AsLaO₃ in P2₁/m, No. 11 by r2SCAN -> crystal density 6.13 g cm⁻³, energy above the lowest-energy combination of other phases -34 meV/atom, cohesive energy of the solid 5.73 eV/atom
Be2PN3 in C2221 by r2SCAN -> crystal density 3.25 g cm⁻³, energy above the lowest-energy combination of other phases 9 meV/atom, cohesive energy of the solid 5.39 eV/atom
CuCl2 in C2/c by r2SCAN+rVV10 -> crystal density 3.67 g cm⁻³, energy above the lowest-energy combination of other phases 30 meV/atom, cohesive energy of the solid 3.02 eV/atom; vs measured: CuCl2 (C2/m): density = 3.386 g/cm³, cohesive energy = 2.85 eV per atom (heats of formation)
AsHO₃ in Cm, No. 8 by r2SCAN -> crystal density 4.24 g cm⁻³, energy above the lowest-energy combination of other phases 41 meV/atom, cohesive energy of the solid 3.88 eV/atom